First-principles data

Formula	Space group	Functional	Formation energy [eV/atom]
Ce(AsO4)Cl	No. 12	r²SCAN	-2.28